Computed values

## Ca2Ir2In (#15)
r²SCAN results
average Bader charge of Ca: 1.37 e
average Bader charge of Ir: -1.44 e
average Bader charge of In: 0.13 e

## AgV2Cl8 (#12)
HSE results
calculated single-spin-channel band gap: 4.36 eV

## CaAl2Si2O8 (#2)
r²SCAN results
electron band mass: 0.49 mₑ

## KCr3S5 (#12)
r2SCAN shifted to the HSE06 gap results
calculated absorption onset relative to the band gap: 0.40 eV
threshold energy for direct absorption of 10 per micrometer: 2.63 eV
absorption coefficient at 589 nm from direct transitions: 0.00 per μm
η_max of an ideal 0.5 μm thick solar cell (direct transitions only): 11.0 %

## Ca2HfVO6 (C2/m)
r2SCAN+U results
zz component of the Ca electric-field-gradient tensor in its principal axis system: -2.06 ×10²¹ V/m²
η of the EFG at Ca: 0.30
modulus of the calcium nuclear quadrupole coupling e²Qq/h: 2.03 MHz
position of the highest-frequency peak in the calcium NQR spectrum: 0.431 MHz
zz component of the Hf electric-field-gradient tensor in its principal axis system: 10.8 ×10²¹ V/m²
η of the EFG at Hf: 0.73

## Sc2Rh5Te (#55)
r²SCAN results
V/N: 15.6 Å3/atom

## C5H16ClN2O4PPd (#2)
HSE results
calculated band gap: 4.02 eV

## V2FeNiIr2Al2 (P-4m2)
r²SCAN results
V 3d PDOS at E_F (states/eV/V atom): 1.12
Fe 3d PDOS at E_F (states/eV/Fe atom): 0.80
Ni 3d PDOS at E_F (states/eV/Ni atom): 1.06
Ir 5d PDOS at E_F (states/eV/Ir atom): 0.36
Al 3p PDOS at E_F (states/eV/Al atom): 0.17

## Ni12CuGe3 (P4/mmm)
r²SCAN results
bulk modulus K: 210 GPa

## La2PtAu3Sn4 (#115)
r²SCAN results
La 5d electron count per atom (filled states): 2.1
band center ε_5d − E_F of occupied La states: -2.34 eV
La 4f electron count per atom (filled states): 0.2
band center ε_4f − E_F of occupied La states: -1.68 eV
Pt 5d electron count per atom (filled states): 9.1
band center ε_5d − E_F of occupied Pt states: -3.18 eV

## C16H18Cu4I4N6 (#2)
r2SCAN+rVV10 results
electron band mass: 12.00 mₑ

## Ba4BiO6 (#167)
r²SCAN results
bulk modulus K: 77 GPa